| compound | space group | case | theory | maximum change in position of a host atom [Å] |
|---|---|---|---|---|
| Sc4Ir7Si6 | Im-3m | neutral He interstitial, 34-atom cell | r²SCAN | 0.629 |
| tetragonal Cu2CdTiS4 | I-42m, tetragonal | neutral Ti_i defect, 32-atom cell | GGA-PBEsol | 0.237 |
| monoclinic Cr2V2O7 | C2/m, monoclinic | neutral O_i defect, 33-atom cell | GGA-PBE | 0.634 |
| LaCuOTe | P4/nmm | neutral H interstitial, 32-atom cell | GGA-PBE | 0.375 |
| tetragonal Sn3CuO4 | P4mm, tetragonal | neutral Va_O defect (next to 2 Cu), 32-atom cell | PBE+D3(BJ) | 0.182 |
| rhombohedral ordered Sn0.25Si0.75C | R3m, rhombohedral | neutral C_i defect, 32-atom cell | GGA-PBE | 0.487 |
| Sc6CdIn | P-6m2 | neutral Cd interstitial, 24-atom cell | GGA-PBEsol | 1.533 |
| trigonal Hg3Zn3SeTe5 | P3m1, trigonal | neutral H_i defect, 36-atom cell | GGA-PBEsol | 1.383 |
| InAs | P3m1 | neutral In interstitial, 36-atom cell | GGA-PBEsol | 0.224 |
| monoclinic manganese(II) pyrovanadate | C2/m, monoclinic | neutral Mn_i defect, 33-atom cell | GGA-PBEsol | 1.144 |
| tetragonal IrCuAl4 | I422, tetragonal | neutral B_i defect, 24-atom cell | GGA-PBE | 0.439 |
| trigonal ordered Hf0.5Ti0.5Se2 | P-3m1, trigonal | neutral H_i defect, 24-atom cell | r2SCAN+D3(BJ) | 0.134 |
| trigonal ScNbS2Se2 | P3m1, trigonal | neutral S_i defect, 24-atom cell | PBE+D3(BJ) | 1.171 |
| monoclinic ordered W0.5Mo0.5O3 | Pm, monoclinic | neutral Va_O defect (site 1 of 6), 32-atom cell | rVV10 | 0.464 |
| TaW2MoSe8 | Pmm2 | neutral Ta interstitial, 24-atom cell | PBE+D3(BJ) | 0.225 |
| SnSi13 | Cm | neutral Si interstitial, 42-atom cell | GGA-PBEsol | 1.286 |
| cuprite (red copper oxide) | - | neutral H_i defect, 24-atom cell | r²SCAN | 0.152 |
| tetragonal barium zirconium oxide | I4/mcm, tetragonal | neutral H_i defect, 30-atom cell | GGA-PBE | 0.329 |
| rhombohedral GeSi3C3Sn | R3m, rhombohedral | neutral Va_Si defect (site 3 of 3), 32-atom cell | GGA-PBEsol | 0.403 |
| orthorhombic Si4CGe3 | Amm2, orthorhombic | neutral C_Si defect (next to 2 C), 32-atom cell | GGA-PBEsol | 0.566 |
| C15 Laves phase BaPd2 | Fd-3m | neutral O interstitial, 24-atom cell | r²SCAN | 0.353 |
| Ru | Fm-3m | neutral C interstitial, 27-atom cell | GGA-PBE | 0.101 |
| Nb2CAs MAX phase | P6_3/mmc, hexagonal | neutral H_i defect, 32-atom cell | r²SCAN | 0.195 |
| anatase-type tin(IV) oxide | - | neutral Li_i defect, 30-atom cell | GGA-PBE | 0.145 |
| cubic SrZn13 | Fm-3c, cubic | neutral Sr_i defect, 28-atom cell | GGA-PBEsol | 1.664 |
| hexagonal KCaCO3F | P-6m2, hexagonal | neutral Ca_i defect, 28-atom cell | GGA-PBE | 2.821 |
| trigonal MgCdZnO3 | P3m1, trigonal | neutral Li_i defect, 24-atom cell | GGA-PBE | 0.381 |
| cubic manganese thiochromite | Fd-3m, cubic | neutral S_i defect, 28-atom cell | GGA-PBEsol | 1.184 |
| A-type lanthanum sesquioxide | - | neutral Li_i defect, under +1% of biaxial strain in the (0001) plane, 30-atom cell | GGA-PBE | 0.399 |
| ScCo2 | Fd-3m | neutral H interstitial, 24-atom cell | GGA-PBE | 0.083 |
| trigonal Ga3AsSb2 | P3m1, trigonal | neutral O_i defect, under +3% of biaxial strain in the (0001) plane ({111} on the underlying cubic axes), 24-atom cell | DFT-LDA | 0.520 |
| tetragonal ordered Sr0.5Ca0.5Au2O4 | I-4, tetragonal | neutral Va_O defect (site 2 of 2), 28-atom cell | GGA-PBEsol | 0.378 |